Ga1 N1, complex formed by a substitutional cadmium impurity at the gallium site and a nitrogen vacancy (CdGa–VN), charge +1, spin 1/2, about Cs symmetry, nucleus: Ga with 3 N at 1.89 to 1.90 Å, 3.18 Å from the atom with the most spin, mean of 2 alike by HSE06 (remark: this charge is never the stable one) -> e²qQ/h for ⁶⁹Ga 81.3 MHz, asymmetry parameter η 0.03, local spin population from Voronoi analysis 0.149 electrons, s-projected spin magnetization within the atom's PAW sphere 0.004 electrons, p-orbital spin population in the atom's PAW sphere 0.040 electrons, N<sub>d</sub>↑ − N<sub>d</sub>↓ in the atom's PAW sphere 0.008 electrons
β-Ga<sub>2</sub>O<sub>3</sub>, complex formed by a substitutional tin impurity at the gallium site and an oxygen self-interstitial (Sn<sub>Ga</sub>–O<sub>i</sub>), charge 0, spin 1/2, on the Ga site with 6 O at a mean 2.00 Å, about C1 symmetry, nucleus: Ga with 5 O at 1.83 to 2.22 Å, 2.22 Å from the atom with the most spin by DD-PBE0 on HSE06 geometries (remark: this charge is never the stable one) -> e²qQ/h for ⁶⁹Ga 23.3 MHz, local spin population from Voronoi analysis -0.008 electrons